Task: estimate the MACE-MPA-0 (machine-learned potential) result for O6 Sc1 Tl1 Zr2 (No. 38).
Answer: frequency of the lowest Γ-point optical mode (negative values denote imaginary frequencies) 29.57 1/cm

Q: What does LDA give for 2H-SiC (P63mc)?
A: The computed band gap is 2.1 eV.
When it is measured, the band gap is 3.2 eV (2H).

Q: What does LAK give for Al4 Cu3 Pt1 (No. 123) ((001) in-plane biaxial strain of +3%)?
A: The computed band gap is 0.0 eV.

Q: What does PBE+U give for K2B4MnO9 (C2)?
A: The largest local spin magnetic moment μ_spin is 3.170 Bohr magnetons.